Calculated properties

Ba1 Si1 Sr1(100) slab (Pnma), 12.6 Å film by DFT (LDA) -> electron affinity (EA) 0.57 eV
GaSe (Fm-3m) by optB88-vdW (remark: doubtful) -> electronic density of states near the Fermi level (within about 0.4 eV) 0.396 states/eV per atom